r2SCAN meta-GGA run on tetragonal Ti2MnIr2CoAl2 (space group P-4m2), manganese-site rhenium, on 1 of 4 sublattice sites (remark: doubtful) finished: substitution energy E_sub = 0.24 eV
r²SCAN+SOC run on tetragonal Pt5GaBi (space group P4/mmm), bismuth-site tin, on 1 of 4 sublattice sites finished: mean density of states in a window of roughly ±0.4 eV centred on EF = 0.383 states/eV per atom
vdW-DF-C09 run on tetragonal IrNiSn4(101) (space group P4/mmm), d_slab = 14.5 Å (remark: doubtful: it includes the strain energy of another functional's geometry) finished: surface energy γ = 0.96 J m⁻²
r2SCAN meta-GGA run on tetragonal Mg2PdSn2(001) (space group I41/amd), d_slab = 4.9 Å finished: surface energy γ = 0.79 J m⁻²
rMS-RPBEl run on A15 Nb3Sn (space group Pm-3n), La substituting for Nb, 1 in 24 (remark: doubtful: it includes the strain energy of another functional's geometry) finished: substitution energy E_sub = 1.90 eV
HSE06 hybrid DFT run on orthorhombic TaPd11Sn4 (space group Amm2), dopants close together (remark: doubtful: it includes the strain energy of another functional's geometry) finished: defect pairing energy (negative when pairing is favourable) = -0.303 eV
DD-RSH-CAM run on K2PdS2 (space group Cmc21), neutral S vacancy (site 1 of 2), 30-atom cell finished: calculated largest eigenvalue gap in the neighborhood of the Fermi level = 1.667 eV, calculated occupied-unoccupied gap = 1.667 eV
r²SCAN+SOC run on tetragonal Cs3RbTe2Cl8Br4 (space group P-4m2) finished: formation energy referenced to the I4/mmm phases of Cs2TeCl4Br2 and Rb2TeCl4Br2 = 0.818 meV/atom
r2SCAN meta-GGA run on trigonal KLiMnCl6(11-20) (space group P312), d_slab = 9.3 Å (remark: doubtful: the cell's symmetry or starting geometry may have kept it from a lower structure) finished: CBM depth below vacuum = 6.99 eV
r2SCAN meta-GGA run on monoclinic Cs2Al2P2S(010) (space group C2/m), d_slab = 9.9 Å finished: calculated band-gap energy = 2.02 eV
PET-OMat-S (machine-learned potential) run on orthorhombic Sc3CAs(100) (space group Cmcm), d_slab = 7.1 Å finished: surface energy γ = 1.41 J m⁻²
r²SCAN+SOC run on hexagonal CaY2Ag6(10-10) (space group P6/mmm), d_slab = 7.0 Å finished: work function = 3.80 eV
MACE-MPA-0 (machine-learned potential) run on monoclinic Sc5SiS5 (space group C2/m) finished: ΘD (elastic) = 494.6 K
GGA-PBEsol run on Sr3Pd2As3 (space group P21/m), neutral Sr vacancy (9-fold site), 32-atom cell finished: mean density of states in a window of roughly ±0.4 eV centred on EF = 0.443 states/eV per atom
r2SCAN meta-GGA run on hexagonal Mn3Sn (space group P63/mmc), manganese-site lutetium, on 1 of 18 sublattice sites (remark: doubtful) finished: substitution energy E_sub = -0.34 eV
HSEsol run on tetragonal ScGeTaO6(100) (space group P42nm), d_slab = 9.3 Å finished: CBM depth below vacuum = 4.68 eV
HSE06 hybrid DFT run on Pa3P4 (space group I-43d) finished: mean density of states in a window of roughly ±0.4 eV centred on EF = 0.822 states/eV per atom
PBEsol+DMFT run on Y2Co2IrRh (space group C2/m) (remark: not the ground state) finished: largest local d moment surviving at long times in the paramagnet = 0.442 μB, max. d-shell μ_inst = 1.534 μB, m*/m_band = 1.564
HISS run on monoclinic YSbS3(010) (space group P21/m), d_slab = 6.1 Å finished: calculated band-gap energy = 2.14 eV
SevenNet-l3i5+D3(BJ) (machine-learned potential) run on rhombohedral Ag2Hg6BiSbO12 (space group R-3) finished: bulk modulus = 54 GPa
r²SCAN+SOC run on tetragonal Hf5Se4 (space group I4/m), selenium-site bromine, on 1 of 12 sublattice sites (remark: doubtful: it includes the strain energy of another functional's geometry) finished: substitution energy E_sub = 1.37 eV
PET-OMat-S (machine-learned potential) run on tetragonal Ba4RhAu (space group P4/mmm) finished: elastic stiffness c11 = 32.51 GPa, elastic stiffness c12 = 29.65 GPa, elastic stiffness c13 = 10.05 GPa, elastic stiffness c33 = 49.64 GPa, elastic stiffness c44 = -3.76 GPa, maximum phonon frequency at Γ (simulation cell) = 102.1 cm⁻¹
MACE-MPA-0+D3(BJ) (machine-learned potential) run on tetragonal CaMg6ZnO8 (space group P4/mmm), neutral oxygen vacancy (next to 2 Ca, 2 Mg and 2 Zn), supercell size: 32 atoms, reference: pure elements finished: E_f = 5.90 eV
PET-MAD-S 1.6 (machine-learned potential) run on orthorhombic HfZr5N3 (space group Cmmm), neutral hafnium vacancy, supercell size: 36 atoms, reference: pure elements finished: E_f = 3.47 eV